compound, space group, system, functional, result
CaMg₂NAs, P4/mmm, -, AM05, average volume per atom 17.2 Å³/atom
LiYSeTe, P3m1, on the lattice of LiScSeTe, DFT (r2SCAN), computed minimum direct band gap 2.646 eV
IrCu₅, R32, -, DFT (PBEsol), average volume per atom 11.9 Å³/atom
Ge₂Sc₂S₂Te₃, R3m, -, hybrid DFT (HSE06), computed band gap Eg 0.84 eV